tetragonal Al₃CuLa [I4mm, #107] was studied in r²SCAN, where its resistivity at 300 K equals 14.2 μΩ cm.
tetragonal MoPtRh [I4mm, #107] was studied in r²SCAN (remark: doubtful), where its resistivity at 300 K equals 11.3 μΩ cm.